r2SCANh gives Be2MgSe4Zn [#121] an average volume per atom of 20.7 A^3/atom.